InGeP (space group P3m1); B1WC; computed smallest direct gap: 0.663 eV; median energy of the optical transitions: 4.106 eV
CAl4Cl6O (space group R3m), at 0.5 GPa; LDA; computed smallest direct gap: 2.335 eV